First-principles data

We ran DFT (PBEsol) on half-Heusler CuMgBi (F-43m) (remark: without LO-TO splitting) and found that its top optical phonon is 195 cm⁻¹. When LuMnNO (P4/mmm) is calculated with r2SCAN meta-GGA (remark: not the ground state; without LO-TO splitting), the top optical phonon is 509 cm⁻¹. When monoclinic ordered GaTe0.75Se0.25 (Pm, No. 6) is calculated with rVV10 (remark: without LO-TO splitting), the top optical phonon is 267 cm⁻¹. When monoclinic MgAuAl4 (C2/m, No. 12) is calculated with HSE06 hybrid DFT (remark: without LO-TO splitting), the top optical phonon is 333 cm⁻¹.